Simulation summary

With r²SCAN, we obtain for FeAl6Si2 in P-62m, No. 189 a d ln M/d ln V of 2.36 and a hydrostatic bulk modulus of 101 GPa.
With r²SCAN, we obtain for Sr12MgAg6 in Im-3 a d ln M/d ln V of -1.53 and a hydrostatic bulk modulus of 18.8 GPa.
With r²SCAN, we obtain for MnAl10 in Fd-3m, No. 227 a d ln M/d ln V of 2.61 and a hydrostatic bulk modulus of 81.8 GPa.
With r2SCAN+U, we obtain for Ag2NiPdO4 in P2/m, No. 10 a d ln M/d ln V of 0.02 and a hydrostatic bulk modulus of 140 GPa.
With r²SCAN, we obtain for DyCoC in P42/mmc (remark: 4f moments left out) a d ln M/d ln V of 1.28 and a hydrostatic bulk modulus of 137 GPa.
Calculations on Ba5LaSi6 in Pnma, No. 62 with r²SCAN yield a d ln M/d ln V of 1.07 and a hydrostatic bulk modulus of 34.6 GPa.
Calculations on CrPd2Au in P4/mmm, No. 123 with r²SCAN yield a d ln M/d ln V of 0.43 and a hydrostatic bulk modulus of 159 GPa.
With r²SCAN, we obtain for MnAl3 in P42/mnm, No. 136 a d ln M/d ln V of 2.16 and a hydrostatic bulk modulus of 91.8 GPa.
With r²SCAN, we obtain for TaCo4Al5 in P4/mmm, No. 123 a d ln M/d ln V of 3.79 and a hydrostatic bulk modulus of 175 GPa.
Calculations on AgNiF4 in P21/c with r2SCAN+U yield a d ln M/d ln V of 0.14 and a hydrostatic bulk modulus of 92.2 GPa.
Calculations on Ta3Fe8Pt in R3m with r²SCAN yield a d ln M/d ln V of 1.24 and a hydrostatic bulk modulus of 199 GPa.
With r²SCAN, we obtain for TiFe3Rh4 in P4/mmm, No. 123 a d ln M/d ln V of 0.32 and a hydrostatic bulk modulus of 206 GPa.